First-principles data

compound	system	theory	remark	C 1s BE shift vs. C bound to O and 2 C in Hacac vapor, r(C–O) 1.25 Å, r(C–C) 1.43–1.50 Å [eV]	final-state (screening) part of the C 1s shift (relative to C bonded to O and 2 C in gaseous Hacac, C-O 1.25 Å, C-C 1.43 to 1.50 Å) [eV]
hydroxyl-covered monoclinic HfO2(-111) with OH densities of 2.3 nm⁻² (terminal) and 2.3 nm⁻² (bridging)	C atom (in C5H7O2; bonded to O and 2 C; one of 2 alike) of reacted acetylacetone (enol) (split into C5H7O2 (on Hf) and H (on O)), coverage 0.76 × 10¹⁴ cm⁻²	r2SCAN ΔSCF on r2SCAN+rVV10 geometries	not checked against measurements; other products may be lower; less sure, as electrons probably drifted into a level that the hole pulls down	-0.62	-1.42